Computed values

rutile GeO2, fluorine replacing oxygen, direction-averaged, q = +1, n_def = 1e20 cm⁻³, carrier-phonon scattering not included / r²SCAN + T-matrix and Boltzmann transport (remark: this method missed its lab check on dopants that give free carriers; the defect's scattering is probably a little low) / lattice thermal conductivity at room temperature with defect scattering from force-constant changes only 49.1 W/(m·K)
SnH4 adsorbed on α-cristobalite SiO2(101) with 4.9 single silanols per nm², coverage 0.61 per nm², intact / r²SCAN+rVV10 / deformation energy of the surface 0.00 eV / deformation energy of the adsorbate 0.00 eV / interaction energy of the deformed adsorbate and surface -0.27 eV / nonlocal dispersion component of E_ads -0.16 eV / adsorption ΔZPE 0.03 eV / maximum harmonic frequency of the adsorbate 1946 1/cm
gaseous HCOCl, name: formyl chloride / ωB97M-V without VV10//ωB97X-D3(BJ) / total dipole moment 1.88 D
the gas-phase dissociation SrF → Sr + F / CCSD(T)//ωB97X-D3(BJ) (remark: not checked against measurements) / BDE at 0 K 5.45 eV